Simulation summary

MoNiCuAl intermetallic (P4mm), Ag substituting for Cu (Ag_Cu), 25% Ag by TPSS => electronic density of states near the Fermi level (within about 0.4 eV) 0.588 states/eV per atom
PbO2 (lead(IV) oxide) (Pnma), Na substituting for Pb (Na_Pb), 1 in 8 by r2SCAN+SOC => electronic density of states near the Fermi level (within about 0.4 eV) 0.926 states/eV per atom
Ge5Si2C (Pm), Sb substituting for Ge (site 3 of 5), 1 in 20 by DFT-PBEsol => electronic density of states near the Fermi level (within about 0.4 eV) 0.149 states/eV per atom
ytterbium aluminum silicide YbAl2Si2 (P-3m1) by r2SCAN+SOC (remark: doubtful: the average over energy may be far from the value at the Fermi level itself, and can even change the other way) => electronic density of states near the Fermi level (within about 0.4 eV) 2.084 states/eV per atom
copper antimonide CuSb (P21/m) by HSEsol => electronic density of states near the Fermi level (within about 0.4 eV) 0.326 states/eV per atom
ordered Mg0.75Zn0.25Cu2 (Cm), Li substituting for Cu (Li_Cu) (site 3 of 4), 1 in 24 by DFT-HSE06 => electronic density of states near the Fermi level (within about 0.4 eV) 0.294 states/eV per atom
hexagonal vanadium disilicide by LDA (VWN) => electronic density of states near the Fermi level (within about 0.4 eV) 0.471 states/eV per atom
NiAl3 (Pnma), Fe substituting for Al (3-fold site), 4.17% Fe by DFT-HSE06 => electronic density of states near the Fermi level (within about 0.4 eV) 0.256 states/eV per atom, spin polarisation of the electronic states near the Fermi level -0.63 %, net μ_spin per cell 2.835 Bohr magnetons, largest atomic spin magnetic moment 2.899 Bohr magnetons
Nb6Mo5Al intermetallic (C2/m), neutral vacancy on the Nb sublattice (V_Nb) (next to 1 Al, 7 Mo and 6 Nb), 24-atom cell by DFT-r2SCAN => electronic density of states near the Fermi level (within about 0.4 eV) 0.749 states/eV per atom
Sn3Ge5Si6 (P1), Sb substituting for Sn (Sb_Sn) (next to 1 Ge, 1 Si and 2 Sn), 1 in 6 by DFT-PBEsol => electronic density of states near the Fermi level (within about 0.4 eV) 0.202 states/eV per atom
CrMn2GeS6 (R3), neutral Cr-on-Mn antisite defect (Cr_Mn) (site 1 of 2), 30-atom cell by DFT-PBEsol => electronic density of states near the Fermi level (within about 0.4 eV) 0.489 states/eV per atom, spin polarisation of the electronic states near the Fermi level -65.74 %, net μ_spin per cell 19 Bohr magnetons, largest atomic spin magnetic moment 2.418 Bohr magnetons
YTa2Ni9 intermetallic (R-3m) by vdW-DF2 => electronic density of states near the Fermi level (within about 0.4 eV) 1.024 states/eV per atom
Ni2YLa2B2N3 (I4/mmm) by DFT-HSE06 => electronic density of states near the Fermi level (within about 0.4 eV) 0.330 states/eV per atom
calcium nickel arsenide Ca2Ni3As4 (P4mm), P substituting for As (P_As) (5-fold site), 1 in 16 by DFT-HSE06 => electronic density of states near the Fermi level (within about 0.4 eV) 0.373 states/eV per atom
yttrium iridium palladium carbide Y2IrPdC (P4/mmm), neutral vacancy on the Pd sublattice (V_Pd), 40-atom cell by DFT-PBEsol => electronic density of states near the Fermi level (within about 0.4 eV) 0.430 states/eV per atom
WRhNi4 (F-43m) by DFT-PBEsol => electronic density of states near the Fermi level (within about 0.4 eV) 1.048 states/eV per atom
Sr2Pt4Si3 (C2) by r2SCAN+SOC => electronic density of states near the Fermi level (within about 0.4 eV) 0.513 states/eV per atom
Hf6NiTe2 (P31m), P substituting for Te, 1 in 6 by DFT-PBEsol => electronic density of states near the Fermi level (within about 0.4 eV) 0.627 states/eV per atom
Pd7Cu intermetallic (Fm-3m), Fe substituting for Cu (Fe_Cu), 1 in 4 by PBEsol+SOC (remark: doubtful) => electronic density of states near the Fermi level (within about 0.4 eV) 1.317 states/eV per atom, net μ_spin per cell 8.721 Bohr magnetons
titanium niobium nitride Ti3NbN4 (Pm-3m), Zr substituting for Ti (Zr_Ti), 1 in 12 by DFT-PBEsol => electronic density of states near the Fermi level (within about 0.4 eV) 0.427 states/eV per atom
Pt5AlSn (P4/mmm), neutral Al vacancy, 28-atom cell by DFT-PBEsol => electronic density of states near the Fermi level (within about 0.4 eV) 0.698 states/eV per atom
tantalum niobium vanadium carbide Ta4Nb2VC7 (R3m), Si substituting for C (Si_C) (site 6 of 7), 14.3% Si by DFT-HSE06 => electronic density of states near the Fermi level (within about 0.4 eV) 0.358 states/eV per atom
SnNb4C2P (P-6m2), Bi substituting for Sn (Bi_Sn), 1 in 4 by DFT-PBEsol => electronic density of states near the Fermi level (within about 0.4 eV) 0.431 states/eV per atom
barium magnesium silver silicide BaMg2AgSi (I4mm) by DFT-HSE06 => electronic density of states near the Fermi level (within about 0.4 eV) 0.380 states/eV per atom
Ca2Pt3Cu intermetallic (R-3m), neutral Pt-on-Ca antisite defect (Pt_Ca), 24-atom cell by DFT (LDA) => electronic density of states near the Fermi level (within about 0.4 eV) 0.459 states/eV per atom
NbBa5N4F2 (Amm2), O substituting for N (O_N) (4-fold site), 1 in 16 by HISS => electronic density of states near the Fermi level (within about 0.4 eV) 0.161 states/eV per atom
WMoPtAl9 (P312) by BEEF-vdW => electronic density of states near the Fermi level (within about 0.4 eV) 0.483 states/eV per atom
CaMg5Sc4 intermetallic (P4/mmm), neutral vacancy on the Mg sublattice (V_Mg) (site 3 of 3), 40-atom cell by DFT-HSE06 => electronic density of states near the Fermi level (within about 0.4 eV) 0.787 states/eV per atom
Ti6InBi (Amm2), neutral Ti vacancy (site 2 of 4), 32-atom cell by r2SCAN+SOC => electronic density of states near the Fermi level (within about 0.4 eV) 1.195 states/eV per atom
cobalt selenide Co9Se8 (I4/mmm), neutral interstitial Co (Co_i), 34-atom cell by DFT-PBEsol => electronic density of states near the Fermi level (within about 0.4 eV) 0.600 states/eV per atom, spin polarisation of the electronic states near the Fermi level -8.32 %, net μ_spin per cell 0.966 Bohr magnetons, largest atomic spin magnetic moment 0.830 Bohr magnetons
Ta2CrC3 (P-3m1), neutral Cr-on-Ta antisite (site 1 of 3), 48-atom cell by DFT-HSE06 => electronic density of states near the Fermi level (within about 0.4 eV) 0.185 states/eV per atom, spin polarisation of the electronic states near the Fermi level 4.65 %, net μ_spin per cell 23.11 Bohr magnetons, largest atomic spin magnetic moment 2.592 Bohr magnetons
Ti5MoCo4 intermetallic (P4/mmm), Zr substituting for Ti (Zr_Ti) (site 2 of 3), 1 in 20 by HSE12s => electronic density of states near the Fermi level (within about 0.4 eV) 0.618 states/eV per atom